compound	space group	case	theory	remark	result	lab value
lithium hexafluoroplatinate(IV) (Li<sub>2</sub>PtF<sub>6</sub>)	P4<sub>2</sub>/mnm	+3% biaxial strain in the (001) plane, other dimensions held	PBEsol	-	lowest zone-center optical phonon frequency (negative if imaginary) 60.33 1/cm; mean high-frequency relative permittivity 2.612; direction-averaged n(0) 1.616; birefringence (n<sub>e</sub> − n<sub>o</sub>) 0.058	unstrained Li2PtF6 (P42/mnm): refractive index = 1.566 (single crystal, least principal value)
Ge<sub>5</sub>C<sub>7</sub>	P3m1	-	PBE	-	lowest zone-center optical phonon frequency (negative if imaginary) 39.53 1/cm	-
W2ReS6O3	Cmmm	-	PET-OMat-S (machine-learned potential)	-	lowest zone-center optical phonon frequency (negative if imaginary) -177.0 1/cm	-
Ni9Sn2Sb	I4/mmm	-	SevenNet-l3i5 (machine-learned potential)	-	lowest zone-center optical phonon frequency (negative if imaginary) 74.71 1/cm	-
Ni-Zn-Sn compound NiZnSn<sub>2</sub>	P-3m1	-3% biaxial strain in the (0001) plane, other dimensions held	SevenNet-l3i5 (machine-learned potential)	-	lowest zone-center optical phonon frequency (negative if imaginary) 109.8 1/cm	-
Sr-Mg-Pb compound SrMg<sub>2</sub>Pb	P4/mmm	-	PET-MAD-S 1.6 (machine-learned potential)	doubtful: it relaxed to a cell whose proportions differ from the given one's by over 8%	lowest zone-center optical phonon frequency (negative if imaginary) 63.88 1/cm	-
WTeSe	-	freestanding sheet	MACE-MPA-0 (machine-learned potential)	-	lowest zone-center optical phonon frequency (negative if imaginary) -78.03 1/cm	-
PdTe2	P-3m1	+1.12% shear strain between [1-100] and [0001]	PET-OMAD-S (machine-learned potential)	-	lowest zone-center optical phonon frequency (negative if imaginary) 70.30 1/cm	-